HISS predicts that a C vacancy with added 4 H near the interface of nitrided SiO2 on the polar faces of 4H-SiC (Si-face 4H-SiC(0001)/nitrided SiO2 interface 1, 3.8 Å on the 4H-SiC side) (remark: one site in one model; a metastable level in HSE06; the same calculation in HSE06 missed its lab check) has an E_t − E_v (+2/+1), 4H-SiC of 1.92 eV and an E_t − E_v (+1/0), 4H-SiC of 0.03 eV.